DFT results

| compound | space group | case | functional | result | observed |
|---|---|---|---|---|---|
| K2ThPbSeS3 | No. 6 | - | LAK | CBM effective mass 0.91 m₀ | - |
| L12 HfIr3 | - | +2.25% shear, axes [001] and [110] | MS-B86bl | N(E) within ~0.2 eV of E_F 0.662 states/eV per atom; mean magnitude of the group velocity on the Fermi surface 5.115 10⁵ m/s; ΔE vs. the undeformed cell 5.532 meV atom⁻¹; tangential stress 5.239 GPa | - |
| SrO3 | No. 41 | +3% shear, axes [100] and [010] | TASK | theoretical minimum direct energy gap 3.660 eV | - |
| chalcopyrite copper gallium diselenide | - | - | r²SCAN | unit cell dimension a 5.608 Å; unit-cell edge length c 11.10 Å; calculated density 5.542 g/cm³; mean NN distance 2.414 Å; shortest center-to-vertex distance in the Se coordination polyhedron 2.408 Å; longest Se bond length in the first coordination shell 2.432 Å | a = 5.618, c = 11.01 Å (chalcopyrite, 298 K), density = 5.56 g/cm³ (chalcopyrite) |